Computed values

Ca2Pt3NiGe4 [P-4m2], neutral Ni-on-Pt antisite (5-fold site), 30-atom cell, from the pure elements by r2SCAN+rVV10 -> formation energy 0.67 eV
tetragonal MgCuIn4 [No. 140], neutral Cu-on-In antisite defect (Cu_In), 24-atom cell, chemical potentials of the pure elements by SevenNet-0 (machine-learned potential) -> formation energy 0.31 eV
trigonal K2NaAg3C6N6 [No. 162], neutral interstitial Ag (Ag_i), 54-atom cell, chemical potentials of the pure elements by AM05 (remark: doubtful: it includes the strain energy of another functional's geometry) -> formation energy 1.84 eV
hexagonal Ti2Cl3Br3 [No. 189], neutral interstitial Cl (Cl_i), 24-atom cell, chemical potentials of the pure elements by r2SCAN+D3(BJ) -> formation energy 0.33 eV
orthorhombic Ti2VMo5N4 [No. 25], neutral Ti-on-Mo antisite defect (Ti_Mo) (site 1 of 5), 24-atom cell, chemical potentials of the pure elements by DFT (LDA) (remark: doubtful: it includes the strain energy of another functional's geometry) -> formation energy -1.60 eV
Pd5AuIn4 [P4/mmm], neutral Pd-on-Au antisite, 40-atom cell, from the pure elements by N12 (remark: doubtful: it includes the strain energy of another functional's geometry) -> formation energy 0.00 eV
Lu6RuO12 [R-3], neutral Li interstitial, 38-atom cell, from the pure elements by DFT-PBEsol -> formation energy -2.35 eV
monoclinic InCuGa2O4 [No. 12], neutral missing Cu atom (v_Cu), 32-atom cell, chemical potentials of the pure elements by DFT (LDA) (remark: doubtful: it includes the strain energy of another functional's geometry) -> formation energy 0.35 eV